DFT results

r²SCAN run on PrZn (Pm-3m) finished: E_form = -0.32 eV per atom
r²SCAN run on Na2LiScCl6 (#146) finished: E_form = -2.23 eV per atom
r²SCAN+U shifted to the HSE06 gap run on Ac2FeCrO6 (#123) finished: photon energy at which the direct absorption coefficient reaches 1 μm⁻¹ = 3.60 eV, calculated blueshift of the absorption onset from the bandgap = 0.24 eV, photon energy at which the direct absorption coefficient reaches 10 μm⁻¹ = 3.69 eV, α at 589 nm (direct transitions only) = 0.00 per μm, ideal solar cell efficiency η (thickness L = 0.5 μm, direct absorption) = 0.8 %
r²SCAN run on C13H10N4O4 (P-1) finished: electronic band gap at the r2SCAN level without SOC = 2.06 eV
r²SCAN+rVV10 run on C44H22F4N4 (#2) finished: 2p orbital population per F atom (occupied states) = 5.0, VBM-referenced center of mass of the occupied F 2p partial DOS = -7.03 eV
r²SCAN+rVV10 run on RbInBiH (#160) finished: hole effective mass in the ab plane = 0.29 m0
r²SCAN+rVV10 run on C13H8N2OTe (#5) finished: electron effective mass m* = 2.90 m0
r²SCAN+U run on KMo3O6(PO4)2 (#11) finished: distance to the convex hull = 0.0 meV per atom, calculated density = 3.68 g/cm3